{"formula": "NiTeO3·H2O", "sg": "Cmc21", "xc": "r2SCAN+U", "magnetic moment [μB/atom]": 0.00}
{"formula": "rock-salt EuO", "xc": "r²SCAN", "magnetic moment [μB/atom]": 3.49, "measured": "saturation moment per atom = 3.4 μB (rock-salt)"}